## amorphous In-Zn oxide (In:Zn = 1:5), O atom (bonded to 1 In and 3 Zn; 3.10 Å from the defect) at an O vacancy holding one H (charge +1; as H on metal; the missing O was bonded to 1 In and 3 Zn; nearest metals Zn at 2.1 Å, Zn at 2.2 Å, Zn at 2.4 Å, In at 2.4 Å and Zn at 3.1 Å)
r2SCAN results
remark: such values missed their lab check; a learned potential made the glass
¹⁷O NMR quadrupolar coupling parameter C_Q: -3.05 MHz
electric-field-gradient (EFG) asymmetry η: 0.86

## amorphous In-Ga oxide (In:Ga = 1:5), O atom (bonded to 1 In and 2 Ga; 3.97 Å from the defect) at an O vacancy holding one H (charge -1; as H on metal; the missing O was bonded to 3 Ga; nearest metals Ga at 2.0 Å, Ga at 2.2 Å, Ga at 2.2 Å, Ga at 3.4 Å and In at 3.5 Å)
LAK on r2SCAN geometries results
remark: such values missed their lab check; a learned potential made the glass; it may ionize in a larger cell; metals trap two of the electrons, and in HSE06 such forms are almost never as stable as charge +1
¹⁷O NMR quadrupolar coupling parameter C_Q: 4.43 MHz

## amorphous In-Ga-Zn oxide (In:Ga:Zn = 1:4:1), O atom (bonded to 3 Ga; 3.13 Å from the defect) at an O vacancy holding one H (charge -1; as H on metal; the missing O was bonded to 2 Ga and 1 Zn; nearest metals Ga at 1.3 Å, Ga at 1.7 Å, Zn at 2.1 Å, Ga at 3.0 Å and Ga at 3.5 Å)
LAK on r2SCAN geometries results
remark: such values missed their lab check; a learned potential made the glass; metals trap two of the electrons, and in HSE06 such forms are almost never as stable as charge +1
¹⁷O NMR quadrupolar coupling parameter C_Q: 5.03 MHz

## amorphous Ga-Zn oxide (Ga:Zn = 2:1), O atom (bonded to 2 Ga and 2 Zn at 1.86 to 2.16 Å), defect-free, quenched sample 3
HSE06 on r2SCAN geometries results
remark: such values missed their lab check; a learned potential made the glass
¹⁷O NMR quadrupolar coupling parameter C_Q: 3.04 MHz

## am-In2O3, O atom (bonded to 3 In; 2.71 Å from the defect) at an O vacancy holding one H (charge -1; as H on metal; the missing O was bonded to 4 In; nearest metals In at 1.9 Å, In at 2.2 Å, In at 2.4 Å, In at 2.4 Å and In at 3.4 Å)
LAK on r2SCAN geometries results
remark: such values missed their lab check; a learned potential made the glass; it may ionize in a larger cell; metals trap two of the electrons, and in HSE06 such forms are almost never as stable as charge +1; includes a lasting rearrangement of the glass
¹⁷O NMR quadrupolar coupling parameter C_Q: 4.41 MHz

## amorphous Ga-Zn oxide (Ga:Zn = 5:1), O atom (bonded to 4 Ga at 1.88 to 2.21 Å), defect-free, quenched sample 5
HSE06 on r2SCAN geometries results
remark: such values missed their lab check; a learned potential made the glass
¹⁷O NMR quadrupolar coupling parameter C_Q: 2.89 MHz

## amorphous In-Ga-Zn oxide (In:Ga:Zn = 1:1:4), O atom (bonded to 4 Zn; 2.82 Å from the defect) at an O vacancy (charge 0; the missing O was bonded to 1 In, 1 Ga and 2 Zn; nearest metals Ga at 1.6 Å, Zn at 1.7 Å, In at 2.1 Å, Zn at 2.6 Å and Ga at 3.3 Å)
r2SCAN results
remark: such values missed their lab check; a learned potential made the glass
¹⁷O NMR quadrupolar coupling parameter C_Q: 2.77 MHz
electric-field-gradient (EFG) asymmetry η: 0.84

## In-Zn-O in the amorphous phase (In:Zn at. ratio 1:3), O atom (bonded to 1 In and 3 Zn at 1.98 to 2.27 Å), defect-free, quenched sample 5
HSE06 on r2SCAN geometries results
remark: such values missed their lab check; a learned potential made the glass
¹⁷O NMR quadrupolar coupling parameter C_Q: -2.35 MHz

## In-Zn-O in the amorphous phase (In:Zn at. ratio 2:1), O atom (bonded to 3 In; to 4 In without the defect; 2.76 Å from the defect) at an O vacancy holding one H (charge +1; as H on metal; the missing O was bonded to 3 In; nearest metals In at 1.7 Å, In at 2.0 Å, In at 3.3 Å, Zn at 3.5 Å and In at 3.6 Å)
r2SCAN results
remark: such values missed their lab check; a learned potential made the glass; includes a lasting rearrangement of the glass
¹⁷O NMR quadrupolar coupling parameter C_Q: 4.68 MHz
electric-field-gradient (EFG) asymmetry η: 0.29

## In-Ga-O in the amorphous phase (In:Ga at. ratio 2:1), O atom (bonded to 3 In and 1 Ga; 3.91 Å from the defect) at an O vacancy (charge 0; the missing O was bonded to 2 In and 1 Ga; nearest metals Ga at 1.7 Å, In at 1.9 Å, In at 2.4 Å, In at 3.0 Å and Ga at 3.1 Å)
LAK on r2SCAN geometries results
remark: such values missed their lab check; a learned potential made the glass
¹⁷O NMR quadrupolar coupling parameter C_Q: 1.64 MHz

## amorphous Ga-Zn oxide (Ga:Zn = 1:1), O atom (bonded to 2 Ga and 1 Zn; 3.18 Å from the defect) at an O vacancy (charge +2; the missing O was bonded to 3 Ga; nearest metals Ga at 1.8 Å, Ga at 1.8 Å, Ga at 2.3 Å, Zn at 3.3 Å and Zn at 3.4 Å)
r2SCAN results
remark: such values missed their lab check; a learned potential made the glass; includes a lasting rearrangement of the glass
¹⁷O NMR quadrupolar coupling parameter C_Q: 5.25 MHz
electric-field-gradient (EFG) asymmetry η: 0.40

## amorphous In-Ga-Zn oxide (In:Ga:Zn = 2:3:1), O atom (bonded to 3 Ga at 1.84 to 1.95 Å), defect-free, quenched sample 5
HSE06 on r2SCAN geometries results
remark: such values missed their lab check; a learned potential made the glass
¹⁷O NMR quadrupolar coupling parameter C_Q: 4.91 MHz

## amorphous phase of In-Ga-Zn-O with 2:1:1 cation stoichiometry, O atom (bonded to 4 In; 2.79 Å from the defect) at an O vacancy with one H 2.6 Å away (charge -1; as H on metal; the missing O was bonded to 2 In and 2 Zn; the metals nearest to the vacant site are Zn at 1.6 Å, In at 1.9 Å, In at 2.1 Å, Zn at 2.5 Å and Zn at 3.5 Å)
LAK on r2SCAN geometries results
remark: such values missed their lab check; a learned potential made the glass; metals trap two of the electrons, and in HSE06 such forms are almost never as stable as charge +1
¹⁷O NMR quadrupolar coupling parameter C_Q: 2.19 MHz

## In-Ga-O in the amorphous phase (In:Ga at. ratio 3:1), O atom (bonded to 2 In and 1 Ga; 3.51 Å from the defect) at an O vacancy with one H 3.7 Å away (charge -1; as H on metal; the missing O was bonded to 2 In and 1 Ga; the metals nearest to the vacant site are In at 2.0 Å, In at 2.0 Å, In at 3.4 Å, In at 3.4 Å and In at 3.5 Å)
HSE06 on r2SCAN geometries results
remark: such values missed their lab check; a learned potential made the glass; metals trap two of the electrons, and in HSE06 such forms are almost never as stable as charge +1
¹⁷O NMR quadrupolar coupling parameter C_Q: 5.33 MHz

## am-Ga2O3, O atom (bonded to 3 Ga; 2.99 Å from the defect) at an O vacancy holding one H (charge +1; as H on metal; the missing O was bonded to 3 Ga; nearest metals Ga at 1.7 Å, Ga at 1.9 Å, Ga at 2.3 Å, Ga at 3.0 Å and Ga at 3.7 Å)
LAK on r2SCAN geometries results
remark: such values missed their lab check; a learned potential made the glass
¹⁷O NMR quadrupolar coupling parameter C_Q: 5.93 MHz

## In-Ga-O in the amorphous phase (In:Ga at. ratio 1:2), O atom (bonded to 1 In and 2 Ga; 1.80 Å from the defect) at interstitial H (charge +1; as a hydroxyl; nearest metals Ga at 2.4 Å, Ga at 2.5 Å, In at 2.5 Å, Ga at 2.6 Å and In at 2.8 Å)
LAK on r2SCAN geometries results
remark: such values missed their lab check; a learned potential made the glass; the sign means little, as η is near 1
¹⁷O NMR quadrupolar coupling parameter C_Q: 3.53 MHz

## amorphous In-Ga-Zn oxide (In:Ga:Zn = 1:1:2), O atom (bonded to 1 In, 1 Ga and 1 Zn at 1.82 to 2.26 Å), defect-free, quenched sample 7
r2SCAN results
remark: such values missed their lab check; a learned potential made the glass
¹⁷O NMR quadrupolar coupling parameter C_Q: 5.50 MHz
electric-field-gradient (EFG) asymmetry η: 0.51

## amorphous InGaZnO4 quenched at 270 K/ps, O atom (bonded to 3 In and 1 Zn; 3.42 Å from the defect) at an O vacancy (charge +2; the missing O was bonded to 1 In and 2 Ga; nearest metals Ga at 2.0 Å, In at 2.1 Å, In at 2.8 Å, Ga at 3.0 Å and Ga at 3.1 Å)
r2SCAN results
remark: such values missed their lab check; a learned potential made the glass
¹⁷O NMR quadrupolar coupling parameter C_Q: -1.03 MHz
electric-field-gradient (EFG) asymmetry η: 0.43

## amorphous phase of In-Ga-Zn-O with 1:3:6 cation stoichiometry, O atom (bonded to 1 In and 3 Zn; 3.61 Å from the defect) at an O vacancy holding one H (charge -1; as H on metal; the missing O was bonded to 1 Ga and 3 Zn; nearest metals Ga at 1.8 Å, Zn at 2.0 Å, Zn at 2.0 Å, Zn at 2.6 Å and In at 3.3 Å)
HSE06 on r2SCAN geometries results
remark: such values missed their lab check; a learned potential made the glass; it may ionize in a larger cell; metals trap two of the electrons, and in HSE06 such forms are almost never as stable as charge +1
¹⁷O NMR quadrupolar coupling parameter C_Q: -2.72 MHz

## In-Zn-O in the amorphous phase (In:Zn at. ratio 1:2), O atom (bonded to 3 In and 1 Zn; to 3 In without the defect; 2.61 Å from the defect) at interstitial H (charge -1; as a hydroxyl; nearest metals Zn at 2.4 Å, Zn at 2.5 Å, In at 2.9 Å, Zn at 3.0 Å and In at 3.1 Å)
r2SCAN results
remark: such values missed their lab check; a learned potential made the glass; it may ionize in a larger cell; metals trap two of the electrons, and in HSE06 such forms are almost never as stable as charge +1; includes a lasting rearrangement of the glass; the sign means little, as η is near 1
¹⁷O NMR quadrupolar coupling parameter C_Q: -3.78 MHz
electric-field-gradient (EFG) asymmetry η: 0.95

## Ga-Zn-O in the amorphous phase (Ga:Zn at. ratio 1:2), O atom (neighbours Ga at 1.81 Å (which has 3 O), Ga at 1.85 Å (4 O), Zn at 1.92 Å (3 O); 2.54 Å from the defect) at an O vacancy (charge 0; the missing O was bonded to 3 Ga and 1 Zn; nearest metals Ga at 1.6 Å, Ga at 1.7 Å, Ga at 2.1 Å, Zn at 2.4 Å and Ga at 3.1 Å)
LAK on r2SCAN geometries results
remark: such values missed their lab check; a learned potential made the glass
¹⁷O NMR quadrupolar coupling parameter C_Q: 5.61 MHz
electric-field-gradient (EFG) asymmetry η: 0.24

## amorphous phase of In-Ga-Zn-O with 2:1:3 cation stoichiometry, O atom (bonded to 1 In and 2 Ga; 2.87 Å from the defect) at an O vacancy holding one H (charge -1; as H on metal; the missing O was bonded to 1 Ga and 3 Zn; nearest metals Ga at 1.8 Å, Zn at 1.9 Å, Zn at 2.5 Å, Zn at 2.9 Å and Zn at 3.3 Å)
HSE06 on r2SCAN geometries results
remark: such values missed their lab check; a learned potential made the glass; it may ionize in a larger cell; metals trap two of the electrons, and in HSE06 such forms are almost never as stable as charge +1
¹⁷O NMR quadrupolar coupling parameter C_Q: 4.56 MHz

## amorphous In-Ga-Zn oxide (In:Ga:Zn = 2:1:2), O atom (bonded to 2 Ga and 1 Zn; 2.69 Å from the defect) at an O vacancy holding two H (charge 0; as two H on metals; the missing O was bonded to 1 In, 1 Ga and 1 Zn; nearest metals Ga at 1.7 Å, Zn at 2.1 Å, In at 2.2 Å, Zn at 3.4 Å and Ga at 3.5 Å)
LAK on r2SCAN geometries results
remark: such values missed their lab check; a learned potential made the glass
¹⁷O NMR quadrupolar coupling parameter C_Q: 2.70 MHz

## amorphous phase of In-Ga-Zn-O with 1:2:1 cation stoichiometry, O atom (neighbours In at 2.14 Å (which has 5 O), In at 2.17 Å (6 O), Zn at 2.18 Å (5 O), In at 2.19 Å (6 O); 2.9 Å from the defect) at an O vacancy holding one H (charge +1; as H on metal; the missing O was bonded to 1 In and 2 Ga; nearest metals Ga at 1.7 Å, In at 2.7 Å, Ga at 2.9 Å, Ga at 3.0 Å and Zn at 3.1 Å)
LAK on r2SCAN geometries results
remark: such values missed their lab check; a learned potential made the glass
¹⁷O NMR quadrupolar coupling parameter C_Q: -3.09 MHz
electric-field-gradient (EFG) asymmetry η: 0.87